According to DFT-HSE06, an O vacancy near the interface of amorphous SiO2 on amorphous InGaZnO4 (model 2) (0.5 Å into the amorphous SiO2 from interface 2, at a site bonded to 1 Si + 2 Zn) (remark: one site in one model; shallow levels aren't counted; includes a wider rearrangement of the stack) has an equilibrium charge state for EF = E_VBM of a-InGaZnO4 of 2 e and a defect charge state with the Fermi level at the conduction band edge of amorphous InGaZnO4 of 0.00 e.

At the DFT-r2SCAN level, an O vacancy with added S near the interface of amorphous Al2O3 on amorphous InGaZnO4 (1.5 Å into the amorphous InGaZnO4 from interface 1) (remark: one site in one model; shallow levels aren't counted) shows an equilibrium charge state for EF = E_VBM of a-InGaZnO4 of 2 e and a defect charge state with the Fermi level at the conduction band edge of amorphous InGaZnO4 of 0.00 e.